Calculated properties

At the DFT (r2SCAN) level, GaRbO2 (space group Pbca, No. 61) shows a mean electron mass of 0.37 m_e.
According to r2SCAN+rVV10, CeTlP2Se6 (space group P2_1/c, No. 14) has an other spins edge below the valence band top of 0.41 eV and an other spins edge above the conduction band bottom of 0.60 eV.
At the DFT (r2SCAN) level, Al2Ir3Fe (space group P4/mmm, No. 123) shows a resistivity times mean free path along worst axis of 53.0 ×10⁻¹⁶ Ω m² and a spin polarisation of current of 19 %.
According to DFT (r2SCAN), dithorium oxide phosphate (Th2O(PO4)2) (space group Cmce, No. 64) has an elastic constant (C11) of 220 GPa, an elastic constant (C12) of 61.8 GPa, an elastic constant (C13) of 64.9 GPa, an elastic constant (C22) of 216 GPa, an elastic constant (C23) of 142 GPa and an elastic constant (C33) of 232 GPa.
At the r2SCAN+rVV10 level, AlCsH (space group R-3m, No. 166) shows an electron density of states mass of 0.079 m_e, an effective density of conduction states at 300 K of 5.5e+17 per cm³, a distance to the next conduction band of 1.80 eV, a hole mass of 0.57 m_e, a hole density of states mass of 1.8 m_e and an effective density of valence states at 300 K of 6e+19 per cm³.
According to DFT (r2SCAN), Zn2Ag4Ba3 (space group C2/m, No. 12) has an energy of formation of -0.26 eV/atom.
According to DFT (r2SCAN), ScAlGe2 (space group I4/mmm) has a mean Bader charge (Sc) of 1.49 e, a mean Bader charge (Al) of 0.97 e and a mean Bader charge (Ge) of -1.23 e.
At the r2SCAN+rVV10 level, La3SbP2 (space group Immm) shows a resistivity times mean free path along worst axis of 328 ×10⁻¹⁶ Ω m².
At the r2SCAN+rVV10 level, KSbSeS (space group P-1, No. 2) shows a hole mass (at 15° from a) of 0.60 m_e, a hole mass (at 18° from b) of 1.3 m_e and a hole mass (at 19° from the normal to the ab plane) of 2.2 m_e.
According to DFT (r2SCAN), Cr3GaMg2S8 (space group R-3m, No. 166) has a mean Bader basin volume (Mg) of 6.4 Å³, a mean Bader basin volume (Ga) of 10.3 Å³, a mean Bader basin volume (Cr) of 9.8 Å³ and a mean Bader basin volume (S) of 26.7 Å³.
At the DFT (r2SCAN) level, Sc2TeSe (space group P-6m2, No. 187) shows an interband ε2 (0.5 eV) of 46, an interband ε2 (0.75 eV) of 25, an interband ε2 (1 eV) of 19, an interband ε2 (1.25 eV) of 14, an interband ε2 (1.5 eV) of 11 and an interband ε2 (2 eV) of 4.7.
At the r2SCAN+rVV10 level, La2Te3 (space group R-3c) shows a volume of 41.0 Å³/atom.